According to rev-vdW-DF2, Al(N(CH3)2)(hfac) adsorbed on Al/Cu-terminated θ-CuAl2(101) (hfac: hexafluoroacetylacetonate) has an intramolecular C–N bond length of the adsorbed species of 1.49 Å, a maximum Al-O bond length within the adsorbate of 1.85 Å, a maximum O-C bond length within the adsorbate of 1.47 Å, a longest C-C bond length in the adsorbate of 1.52 Å and a maximum C-F bond length within the adsorbate of 1.37 Å.